Compound, Space group, Case, Theory, Remark, Result
MnAl (110) surface, "Pm-3m, cubic", 10.3 Å thick, r2SCAN+rVV10, -, DOS near EF (about ±0.2 eV) 0.513 states/eV per atom; spin polarisation near the Fermi level -28.96 %; largest local spin magnetic moment μ_spin 3.857 Bohr magnetons
BaPt₂In (11-20) surface, "R-3m, rhombohedral", 9.3 Å thick, AM05, doubtful, DOS near EF (about ±0.2 eV) 0.437 states/eV per atom
PdPtSb₂ (10-10) surface, "P-3m1, trigonal", 10.7 Å thick, DFT (LDA), doubtful, DOS near EF (about ±0.2 eV) 0.526 states/eV per atom
Ti₂VSi₂Ge, "Cmmm, orthorhombic", -, vdW-DF-cx, -, DOS near EF (about ±0.2 eV) 0.623 states/eV per atom
ordered Ta₀.₁Nb₀.₉ (101) surface, "P4/mmm, tetragonal", 9.6 Å thick, DFT-HSE06, -, DOS near EF (about ±0.2 eV) 0.845 states/eV per atom
Ag₃Sn, -, "(100) slab, film thickness ca. 9 Å, Miller–Bravais indices {11-20} in the hexagonal parent, Cu substitution at the outermost Ag positions", DFT-PBEsol, doubtful, DOS near EF (about ±0.2 eV) 0.456 states/eV per atom
YAgSi (100) surface, "Pnma, orthorhombic", 14.1 Å thick, DFT-PBEsol, -, DOS near EF (about ±0.2 eV) 0.388 states/eV per atom
Au₂Ag₃In₂ (001) surface, "C2/m, monoclinic", 13.1 Å thick, DFT-PBEsol, doubtful, DOS near EF (about ±0.2 eV) 0.388 states/eV per atom
Mg4La2PtAg, Amm2, "(110) surface, 5.8 Å film", SCAN+rVV10, -, DOS near EF (about ±0.2 eV) 0.762 states/eV per atom
La₆GeTe₃S₂ (010) surface, "C2/m, monoclinic", 6.4 Å thick, DFT-HSE06, -, DOS near EF (about ±0.2 eV) 0.353 states/eV per atom
CaAg₄ZnGa₂ (10-10) surface, "R-3m, rhombohedral", 6.4 Å thick, DFT-HSE06, doubtful, DOS near EF (about ±0.2 eV) 0.310 states/eV per atom
ScHfIrCu, F-43m, "(110) surface, 11.4 Å film", vdW-DF-cx, -, DOS near EF (about ±0.2 eV) 0.712 states/eV per atom
Sc₆MnAs₂, -, "(10-10) slab, thickness: approx. 12 Å, indexing: ordered cell, substitution: Hf for outermost Sc", DFT-PBEsol, -, DOS near EF (about ±0.2 eV) 0.967 states/eV per atom; spin polarisation near the Fermi level 4.22 %; largest local spin magnetic moment μ_spin 0.123 Bohr magnetons
Mn₅Ge (100) surface, "Cmmm, orthorhombic", 3.7 Å thick, DFT-PBEsol, doubtful, DOS near EF (about ±0.2 eV) 1.091 states/eV per atom; spin polarisation near the Fermi level -27.49 %; largest local spin magnetic moment μ_spin 2.855 Bohr magnetons
BaPt2Sb2, C2/m, "(110) surface, 4.8 Å film", DFT-HSE06, -, DOS near EF (about ±0.2 eV) 0.392 states/eV per atom
Pd₃Au₃Cu₂ (100) surface, "Immm, orthorhombic", 9.8 Å thick, DFT-HSE06, -, DOS near EF (about ±0.2 eV) 0.242 states/eV per atom
Ti₂Cr₂C₃N (11-20) surface, "R-3m, rhombohedral", 4.4 Å thick, DFT-PBEsol, -, DOS near EF (about ±0.2 eV) 0.726 states/eV per atom
RuPtNiAl₃ (110) surface, "P4mm, tetragonal", 8.6 Å thick, DFT-r2SCAN, -, DOS near EF (about ±0.2 eV) 0.274 states/eV per atom
BaSr₂Au₆, -, "(10-10) slab, film thickness ca. 7 Å, Miller–Bravais indices {11-20} in the hexagonal parent, Ag substitution at the outermost Au positions", DFT (LDA), -, DOS near EF (about ±0.2 eV) 0.336 states/eV per atom
Mg₂YCu₂Ge₂ (11-20) surface, "R-3m, rhombohedral", 10.5 Å thick, DFT-r2SCAN, -, DOS near EF (about ±0.2 eV) 0.271 states/eV per atom
BaMnP (100) surface, "P4/nmm, tetragonal", 9.4 Å thick, MS1, -, DOS near EF (about ±0.2 eV) 0.446 states/eV per atom; spin polarisation near the Fermi level -0.36 %; largest local spin magnetic moment μ_spin 2.863 Bohr magnetons
LaPt₃Al₂ (110) surface, "Cmcm, orthorhombic", 12.7 Å thick, DFT-PBEsol, -, DOS near EF (about ±0.2 eV) 0.518 states/eV per atom
SrCaAuAg, -, "(110) film, about 8 Å thick, with Hg for the outermost Ag", rev-vdW-DF2, -, DOS near EF (about ±0.2 eV) 0.833 states/eV per atom
PdAuAgCu (110) surface, "P4mm, tetragonal", 4.0 Å thick, DFT (LDA), doubtful, DOS near EF (about ±0.2 eV) 0.354 states/eV per atom
Ba₂CaAu, "R3m, rhombohedral", -, DFT-HSE06, -, DOS near EF (about ±0.2 eV) 1.050 states/eV per atom; average electron speed at the Fermi level 2.595 10⁵ m/s
NbW₂S₅Te, "Cm, monoclinic", -, HSE06+D3(BJ), -, DOS near EF (about ±0.2 eV) 0.249 states/eV per atom
TiNbMoCo, "Imm2, orthorhombic", -, DFT-r2SCAN, -, DOS near EF (about ±0.2 eV) 1.054 states/eV per atom; average electron speed at the Fermi level 3.043 10⁵ m/s
HfTe (11-20) surface, "P-6m2, hexagonal", 5.5 Å thick, r2SCAN+SOC, -, DOS near EF (about ±0.2 eV) 0.685 states/eV per atom
NbCu₂, "I4/mmm, tetragonal", -, optB86b-vdW, -, DOS near EF (about ±0.2 eV) 0.730 states/eV per atom; average electron speed at the Fermi level 5.590 10⁵ m/s
ZrCo₂Al (110) surface, "Fm-3m, cubic", 8.5 Å thick, DFT-PBEsol, -, DOS near EF (about ±0.2 eV) 0.761 states/eV per atom; largest local spin magnetic moment μ_spin 0.000 Bohr magnetons
YRh₂Ga₂, -, "(100) slab, thickness: approx. 8 Å, indexing: ordered cell, substitution: Al for outermost Ga", DFT-HSE06, -, DOS near EF (about ±0.2 eV) 0.367 states/eV per atom
Ti₃MoN₂ (100) surface, "C2/m, monoclinic", 12.7 Å thick, DFT-PBEsol, -, DOS near EF (about ±0.2 eV) 0.690 states/eV per atom